Calculations on BeCuGaSe3 (#8) with LDA (remark: doubtful) yield a hole mass (harmonic mean over directions) of 0.819 m_e. With GFN1-xTB (tight binding), we obtain for silver mercuric iodide (Ag2HgI4) (#111) a hole mass (harmonic mean over directions) of 0.969 m_e. Calculations on RbScGeBr6 (#149) with r²SCAN (remark: doubtful: two programs disagree under PBEsol) yield a hole mass (harmonic mean over directions) of 6.364 m_e. With LDA, we obtain for Ba2HfPtO6 (#225) (remark: doubtful) a hole mass (harmonic mean over directions) of 1.813 m_e.